Computed values

formula  space group  system  observed  method  remark  result
Ga$_{2}$AsP  Pca2$_{1}$  2/2 SL  -  r2SCAN-L  -  volume 21 Å³/atom
Y3PdZn2  P4/mmm  -  -  r2SCAN meta-GGA  -  lattice constant a 3.546 Å; lattice constant c 10.58 Å; density 6.292 g/cm³; mean distance to the nearest neighbour 3.049 Å; mean distance from Pd to its 8 nearest neighbours 3.037 Å
Zr$_{8}$Cu$_{2}$AsP  P4/m  2/2 SL  -  DFT (PBEsol)  -  energy of formation -0.6 eV/atom
Li$_{2}$SiS$_{3}$  Cc  -  -  DFT-LDA  -  mean electron mass 0.47 m_e
Fe2C  Pnnm  -  Fe2C (ε): saturation moment per atom 1.15 μB  HSEsol  -  net moment 1.4 μB/atom
Cu$_{2}$SnSb  P$\bar{6}$m2  -  -  r2SCAN meta-GGA  -  volume 19 Å³/atom
CuNiO2  Pmmm  1 + 1 superlattice  -  DFT (PBEsol)  -  elastic Debye temperature 378.7 K
Ti$_{5}$Cr  P$\bar{6}$2m  -  -  TM  -  calculated band gap 0.0 eV
LiSePS  Pm  -  -  DFT-LDA  -  energy of formation -0.7 eV/atom
FeCoPt$_{6}$  Fm$\bar{3}$m  1/1 SL  -  DFT (PBEsol)  -  density of states within about 0.4 eV of the Fermi level 1.203 states/eV per atom; spin polarisation near the Fermi level -41.09 %; largest spin moment on one atom 3.129 μB; magnetocrystalline anisotropy (positive for an easy axis) 0.000 meV/atom; magnetocrystalline anisotropy per volume (positive for an easy axis) 0.000 MJ/m³; orbital moment of the most magnetic element 0.080 μB
LuScNi$_{2}$Al$_{4}$  Amm2  1/1 SL  -  SevenNet-l3i5 (machine-learned potential)  -  bulk modulus 98 GPa
Zr$_{3}$Ti$_{3}$Sn$_{2}$  P$\bar{6}$m2  1/1 SL  -  DFT-LDA  -  calculated band gap 0.0 eV
WNiRh  Amm2  1 + 1 superlattice  -  SevenNet-0 (machine-learned potential)  -  volume 14 Å³/atom
Sc$_{2}$AlGaN$_{4}$  Pm  2/2 SL  -  DFT (PBEsol)  -  energy of formation -1.4 eV/atom
YSn  Cmcm  -  -  HISS  -  density of states within about 0.4 eV of the Fermi level 0.419 states/eV per atom
NbNi  Pmma  -  -  TM  -  density of states within about 0.4 eV of the Fermi level 0.993 states/eV per atom
GdErB$_{3}$C$_{2}$  Amm2  1/1 SL  -  DFT (PBEsol)  -  energy of formation -0.5 eV/atom
InBiTe$_{2}$  R$\bar{3}$m  -  -  HSEsol  -  calculated band gap 0.0 eV
Sc$_{4}$AuCu$_{2}$Cd  R$\bar{3}$m  -  -  r2SCAN meta-GGA  -  volume 19 Å³/atom
KRbInCuCl$_{6}$  R$\bar{3}$m  2/2 SL  -  DFT (PBEsol)  -  volume 25 Å³/atom
Zr$_{2}$Cu$_{2}$SiGeP$_{2}$  P2$_{1}$/m  2/2 SL  -  r2SCAN meta-GGA  -  density 6.345 g/cm³; mean distance to the nearest neighbour 2.511 Å; lattice constant a 7.207 Å; lattice constant b 3.606 Å; lattice constant c 9.512 Å; β of the conventional cell 90.00 °
IrSeF  P3m1  -  -  HSE06+D3  -  calculated band gap 2.2 eV
VRh  Cmmm  -  -  DFT (PBEsol)  -  energy of formation -0.4 eV/atom
Zr$_{2}$Sn$_{2}$S$_{4}$Se$_{3}$Te  P3m1  2/2 SL  -  HSE06+D3(BJ)  doubtful: it includes the strain energy of another functional's geometry  energy of formation -1.0 eV/atom